Within DFT (PBEsol), ordered W₀.₇₅Mo₀.₂₅Si₂ in C2/m (+3% biaxial strain in the (010) plane) is found to have a d_max from Si to its first coordination shell of 2.711 Å and a strain along the (010) plane normal of -0.994 %. Within DFT (PBEsol), TiNbGeSi₃ in C2 (-1% uniaxial strain along [100]) is found to have a d_max from Si to its first coordination shell of 3.279 Å and a ⟨ε_⊥⟩ of 0.163 %. Within DFT (PBE), ZrNb2TiSi4 in Pmm2 (at 2.5 GPa) is found to have a d_max from Si to its first coordination shell of 3.006 Å and a (V − V_0)/V_0 of -1.844 %. SnGeSi₄ in Cm (+1.6% uniaxial strain along [100]) was studied in r2SCAN meta-GGA, where its d_max from Si to its first coordination shell equals 2.621 Å and its ⟨ε_⊥⟩ equals -0.286 %. Within PBE+D3(BJ), SiSe₂ in Ibam is found to have a d_max from Si to its first coordination shell of 2.297 Å. Within DFT (PBEsol), Si₂CN₄ in Aea2 (+1.2% biaxial strain in the (001) plane) is found to have a d_max from Si to its first coordination shell of 1.751 Å and a strain along the (001) plane normal of -0.644 %. Within DFT (PBE), SnSiO4 in C2 (-2% biaxial strain in the (001) plane) is found to have a d_max from Si to its first coordination shell of 1.643 Å and a strain along the (001) plane normal of 0.782 %. Within DFT (PBE), SiGe in Pnma (+1% uniaxial strain along [010]) is found to have a d_max from Si to its first coordination shell of 2.443 Å and a ⟨ε_⊥⟩ of -0.173 %. Within DFT (PBEsol), SnGeSi₂O₈ in Pm (+1.5% biaxial strain in the (001) plane) is found to have a d_max from Si to its first coordination shell of 1.877 Å and a strain along the (001) plane normal of -1.576 %. Within DFT (PBE), RuCoNi₂Si₈ in Cmmm (at 8 GPa) is found to have a d_max from Si to its first coordination shell of 2.897 Å and a (V − V_0)/V_0 of -4.554 %. Si₄CSn₃ in Pm (at 2 GPa) was studied in r2SCAN meta-GGA, where its d_max from Si to its first coordination shell equals 2.574 Å and its (V − V_0)/V_0 equals -2.354 %. NbV₂WSi₈ in Pmmm (at 4 GPa) was studied in DFT (PBE), where its d_max from Si to its first coordination shell equals 2.755 Å and its (V − V_0)/V_0 equals -2.090 %.